DFT results

[optB88-vdW//r2SCAN+rVV10] amorphous SiO2 with 4.1 OH per nm², full inhibitor layer of 1-hexyne (bound by BuCCH + H* → C6H11*), 1.45 nm² cell, 3.4 molecules per nm² (remark: r2SCAN+rVV10 missed its lab check on layers' densities and losses; one patch of a glass that a learned potential made; the slab has a lower form; this layer may not form): mean reaction energy per molecule = -1.79 eV, reaction energy for re-adsorption of the most weakly bound molecule = -1.66 eV
[r2SCAN+rVV10] bare Cu(111), full inhibitor layer of diethyl sulfide (bound by Et2S → C4H9S* + ½ H2), 1.48 nm² cell, 2.7 molecules per nm² (remark: this method missed its lab check on layers' densities and losses; the full layer is unfavourable at 200 °C and 100 Pa): mean reaction energy per molecule = -0.26 eV, reaction energy for re-adsorption of the most weakly bound molecule = -0.17 eV
[rev-vdW-DF2//r2SCAN+rVV10] amorphous Al2O3 surface bearing 7.2 OH groups per nm², full inhibitor layer of methoxytrimethylsilane (bound by SiMe3(OMe) + H* → SiC3H9* + CH4O), in-plane cell area 1.11 nm², areal density of 2.7 molecules/nm² (remark: r2SCAN+rVV10 missed its lab check on layers' densities and losses; one patch of a glass that a learned potential made; sensitive to the site; the slab has a lower form; this layer may not form): mean reaction energy per molecule = -0.43 eV, reaction energy for re-adsorption of the most weakly bound molecule = -0.43 eV
[HSE06-D3(BJ)//r2SCAN+rVV10] Cu2O(100) with 5.6 bridging OH per nm² (a model of copper's native oxide), full inhibitor layer of trimethoxy(propyl)silane (bound by Si(nPr)(OMe)3 + H* → SiC5H13O2* + CH4O), 1.43 nm² cell, 2.1 molecules per nm² (remark: r2SCAN+rVV10 missed its lab check on layers' densities and losses; this layer may not form): mean reaction energy per molecule = -1.02 eV, reaction energy for re-adsorption of the most weakly bound molecule = -0.78 eV